crystal  symmetry  functional  remark  result
Li3Ag3In2  R3m  PBEsol  -  ratio of the largest to the smallest principal resistivity 1.19; intrinsic (phonon-limited) resistivity along the easy transport direction at 300 K 9.29 micro-ohm cm; 300 K nanowire resistivity for a square cross section 8 nm on a side 20.8 micro-ohm cm; τ_Drude(300 K) 9.7 fs; ħω_p (PBEsol) 7.15 eV; electron-phonon resistivity at 77 K in the Ziman approximation 1.96 micro-ohm cm
ZnWO4  P2/c  G₀W₀@r2SCAN, before the exciton  -  computed G0W0 band gap without excitonic effects 4.57 eV
LaO(IO₃)  Pca2₁, no. 29  r2SCAN+D4  without LO-TO splitting  maximum zone-center phonon frequency (no LO-TO splitting) 807 cm⁻¹
Cu3Au-type TiZn₃  -  r²SCAN  -  ρ(300 K) for 8 nm × 8 nm wire from r2SCAN 28.5 micro-ohm cm